* monoclinic SnCu2Ca2 (C2/c): r²SCAN+rVV10 E_f -0.39 eV atom⁻¹
* monoclinic ordered SrNiSn1.75Si0.25 (Cm): SOGGA11 (remark: doubtful: it includes the strain energy of another functional's geometry) E_f -0.57 eV atom⁻¹
* orthorhombic SnSr3Ge2F18 (Immm): hybrid DFT (HSE06) E_f -3.21 eV atom⁻¹
* monoclinic AlGaInN2P (C2): DFT (r2SCAN) E_f -0.47 eV atom⁻¹
* monoclinic Al4Cu2Ti3 (C2/m): DFT (r2SCAN) E_f -0.39 eV atom⁻¹
* monoclinic AlCu3Ag2 (P2/m): SCAN+rVV10 (remark: doubtful: it includes the strain energy of another functional's geometry) E_f -0.05 eV atom⁻¹
* Zr2Nb3MoN6 (Amm2): DFT (r2SCAN) E_f -1.31 eV atom⁻¹
* monoclinic ordered Hf3.5Ti0.5Mo3 (Pm): hybrid DFT (HSE06) (remark: doubtful: it includes the strain energy of another functional's geometry) E_f 0.15 eV atom⁻¹